orthorhombic HgZn$_5$Se$_6$ [C222, No. 21] was studied in optPBE-vdW, where its energy of formation equals -0.6 eV/atom.